HfNb2Al2 (P4/mbm), Si substituting for Al, 1 in 12; HSE06 hybrid DFT; substitution energy E_sub -1.45 eV
Ca2ZnSi2O7 (P-421m), Bi substituting for Zn, 1 in 4; DFT (PBEsol) (remark: doubtful: two programs disagree under PBEsol); substitution energy E_sub 3.71 eV
Y8P3Te4Se (R-3m), La_Y (next to 3 P and 3 Te), 1 out of 16; vdW-DF3-opt2 (remark: doubtful: it includes the strain energy of another functional's geometry); substitution energy E_sub 0.01 eV
AgCu (R-3m), Zn_Cu, 1 out of 16; r2SCAN meta-GGA; substitution energy E_sub -0.43 eV
Y4Se3S (Pm-3m), Ti_Y (next to 6 Se), 1 out of 16; optB88-vdW (remark: doubtful: it includes the strain energy of another functional's geometry); substitution energy E_sub 2.10 eV
AgTl2AsSe4 (P1), Hg substituting for Ag, 1 in 4; DFT-LDA; substitution energy E_sub 0.46 eV
WC-type NbN (P-6m2), Lu substituting for Nb, 1 in 18; DFT (PBEsol); substitution energy E_sub 0.68 eV
BeZnSe2 (P-4m2), S_Se, 1 out of 16; r2SCAN meta-GGA; substitution energy E_sub -0.37 eV